DFT results

Task: estimate the the study of a defect (r²SCAN, against HSE06's band edges, with one trapped carrier's self-interaction removed) result for copper on the zinc site in Ga1 P1 S1 Zn1 (#29).
Answer: mid-gap defect formation energy in the most favourable chemical-potential limit -0.10 eV

Task: estimate the the study of a defect (r²SCAN, against HSE06's band edges) result for interstitial Na in MgBeAl2Si2N6 (P1).
Answer: mid-gap defect formation energy in the most favourable chemical-potential limit 4.47 eV and E_f(Na_i) at E_F = E_VBM + E_g/2 with μ_Na at its elemental value 4.47 eV

Q: What does the study of a defect (r²SCAN, against HSE06's band edges) give for hydrogen at an interstitial site in Al4 B2 Be1 O10 (#14)?
A: The mid-gap defect formation energy in the most favourable chemical-potential limit is 1.55 eV and the formation energy of interstitial H⁺ with the Fermi level at the valence band maximum (H₂ gas reference) is -2.66 eV.

Q: What does the study of a defect (r²SCAN+rVV10, against HSE06's band edges) give for hydrogen at an interstitial site in ordered In₀.₅Al₀.₅Sb₀.₁₂₅As₀.₈₇₅ (#17)?
A: The mid-gap defect formation energy in the most favourable chemical-potential limit is 1.85 eV.